Calculated properties

Task: estimate the r2SCAN result for TiRu$_3$B$_2$ in Pm.
Answer: cell volume per atom 11.4 Å3/atom

Task: estimate the r2SCAN result for Tl$_2$Au$_4$Se$_3$ in Pmmn.
Answer: cell volume per atom 26.1 Å3/atom

Task: estimate the r2SCAN result for Li$_4$Mg$_2$CdNb$_2$S$_9$ in C2/m.
Answer: cell volume per atom 17.7 Å3/atom

Q: What does r2SCAN give for BaMgS2 in Pnma?
A: The cell volume per atom is 25.1 Å3/atom.